DFT results

Nb substituting for one Si atom at a depth of 0.6 Å in Co/Si-terminated CoSi(100) by RPBE on rescaled rev-vdW-DF2 geometries (remark: the same calculation in rev-vdW-DF2 missed its lab check on pure metals) -> E_seg (vs. equivalent site 4.4 Å deep, negative when this site is preferred) -0.50 eV
Hf in place of one Ir atom 0.8 Å below the Si-terminated IrSi(011) surface, axes b < a < c by BEEF-vdW on rescaled rev-vdW-DF2 geometries (remark: the same calculation in rev-vdW-DF2 missed its lab check on pure metals; reference state: a whole plane shifted sideways, so it may depend on the slab's size) -> E_seg (vs. equivalent site 3.5 Å deep, negative when this site is preferred) 0.17 eV
wolfram in No. 229, Hf_W at the unstable stacking fault along the 1/2[1-11] slip path on (110) by r²SCAN (remark: not checked against measurements) -> segregation energy at the site closest to the fault plane (negative = bound) -0.251 eV, Δγ per 1% of sites (dilute random solution estimate) -3.7 mJ/m²
Al3Sc in Pm-3m, Co on Al's site at the coherent twin boundary on (111) by PBEsol on r2SCAN geometries (remark: not checked against measurements; this method finds another magnetic state) -> segregation energy at the site closest to the fault plane (negative = bound) -0.195 eV
elemental ruthenium in No. 194, zirconium on a ruthenium site at an I2-type (0001) stacking fault by r²SCAN (remark: not checked against measurements) -> segregation energy at the site closest to the fault plane (negative = bound) -0.602 eV
carborundum in No. 216, As_Si at the (111) CTB, a rotation twin, charge +1 by HSE06 on r2SCAN geometries (remark: not checked against measurements) -> dopant segregation energy at the site closest to the fault plane, taken from the side of the polar fault with the lower dopant energy, negative values meaning segregation is favored 0.114 eV, minimum segregation energy over sites near the planar fault, for the side of the polar fault on which the defect has the lower energy, negative if bound to the fault -0.002 eV
gallium monophosphide in No. 216, Si_P at the (110) APB, after sliding sideways from the ideal structure, charge -1 by HSE06 on r2SCAN geometries (VASP) (remark: not checked against measurements; the reference site may not be converged) -> segregation energy at the site closest to the fault plane (negative = bound) -0.518 eV
Mg_Ni substitutional defect 0.7 Å beneath the Ni-terminated (100) surface of δ-Ni2Si, axes b < a < c, Mg relaxes off the site by r2SCAN+rVV10 on rescaled rev-vdW-DF2 geometries (remark: the same calculation in rev-vdW-DF2 missed its lab check on pure metals) -> E_seg (vs. equivalent site 3.8 Å deep, negative when this site is preferred) -1.47 eV
Mo substituting for one Ti atom at a depth of 2.2 Å in Ti(0001) by BEEF-vdW on rescaled rev-vdW-DF2 geometries (remark: the same calculation in rev-vdW-DF2 missed its lab check on pure metals; magnetic, but relaxed without spin; reference state: run without spin, though it may be magnetic) -> E_seg (vs. equivalent site 4.5 Å deep, negative when this site is preferred) -0.05 eV
boron monoarsenide in No. 216, Ge_B at the (111) CTB, a rotation twin, charge +1 by PBEsol on rescaled r2SCAN geometries (VASP) (remark: not checked against measurements; uncertain by about 0.005 eV from the potential step across the fault) -> dopant segregation energy at the site closest to the fault plane, taken from the side of the polar fault with the lower dopant energy, negative values meaning segregation is favored -0.083 eV
aluminium nitride in No. 186, Ge substituting for Al at the I1 intrinsic stacking fault on (0001), charge +1 by PBEsol on r2SCAN geometries (remark: not checked against measurements) -> dopant segregation energy at the site closest to the fault plane, taken from the side of the polar fault with the lower dopant energy, negative values meaning segregation is favored 0.050 eV, minimum segregation energy over sites near the planar fault, for the side of the polar fault on which the defect has the lower energy, negative if bound to the fault 0.005 eV
GaN in F-43m, Ca on Ga's site at the intrinsic stacking fault on (111), charge -1 by HSE06 on r2SCAN geometries (remark: not checked against measurements) -> dopant segregation energy at the site closest to the fault plane, taken from the side of the polar fault with the lower dopant energy, negative values meaning segregation is favored -0.045 eV
molybdenum in No. 229, In_Mo at the unstable stacking fault along the 1/2[11-1] slip path on (112) by PBEsol on r2SCAN geometries (remark: not checked against measurements) -> segregation energy at the site closest to the fault plane (negative = bound) -0.744 eV
gallium monoarsenide in No. 216, C_Ga at the (110) APB, after sliding sideways from the ideal structure, charge +1 by HSE06 on r2SCAN geometries (VASP) (remark: not checked against measurements; the reference site may not be converged) -> segregation energy at the site closest to the fault plane (negative = bound) -0.822 eV
GaSb in F-43m, Sn on Sb's site at the coherent twin boundary on (111), a rotation twin, charge -1 by HSE06 on r2SCAN geometries (remark: not checked against measurements) -> dopant segregation energy at the site closest to the fault plane, taken from the side of the polar fault with the lower dopant energy, negative values meaning segregation is favored 0.011 eV, minimum segregation energy over sites near the planar fault, for the side of the polar fault on which the defect has the lower energy, negative if bound to the fault 0.000 eV
platinum in No. 225, Bi_Pt at the (111) CTB by PBEsol on r2SCAN geometries (remark: not checked against measurements) -> segregation energy at the site closest to the fault plane (negative = bound) -0.168 eV